Simulation summary

HSE06 + spin-orbit coupling predicts that TaAs₂ [C2/m] has an intrinsic Seebeck coefficient along the direction of highest electrical conductivity at 300 K of -57 μV/K, an intrinsic Seebeck coefficient along the direction of highest electrical conductivity at 600 K of -74 μV/K, an intrinsic Seebeck coefficient along the direction of highest electrical conductivity at 900 K of -81 μV/K, a Seebeck coeff. (intrinsic, 2nd most conductive direction, 300 K) of -1 μV/K, a Seebeck coeff. (intrinsic, 2nd most conductive direction, 600 K) of -13 μV/K and a Seebeck coeff. (intrinsic, 2nd most conductive direction, 900 K) of -22 μV/K.
r²SCAN gives Sr₂Pb₃ [P4/mbm] an energy below which phonons contribute half of the electrical resistivity at 77 K of 4.6 meV.
r²SCAN predicts that MgAl2GeN4 [I-42m] has a Fröhlich α for holes of 1.9 and a Fröhlich α for electrons of 0.68.
r²SCAN and r²SCAN+rVV10 predicts that InAsS4 [I-4] has a highest polar LO phonon frequency of 427 1/cm.